Computed values

compound; symmetry; functional; remark; formation energy [eV per atom]
CoNi2Al4; C2/m, No. 12; MACE-MPA-0 (machine-learned potential); -; -0.5
TaWB; P4/mbm; PET-OMat-S (machine-learned potential); -; -0.4
Co2N (dicobalt nitride); Pnnm, No. 58; PBEsol; -; -0.1
PdPtAg2O4; P2/m, No. 10; MACE-MPA-0 (machine-learned potential); -; -0.4
BaSrCu2O3; P-1; HSE06; -; -1.8
Ta3Ru; Fm-3m, No. 225; MACE-MPA-0 (machine-learned potential); -; -0.2
In2ScAg2Pd; I4/mmm, No. 139; MACE-MPA-0 (machine-learned potential); doubtful: it relaxed to a cell whose proportions differ from the given one's by over 8%; -0.3
TaRuCoZn; F-43m, No. 216; SevenNet-0 (machine-learned potential); -; -0.3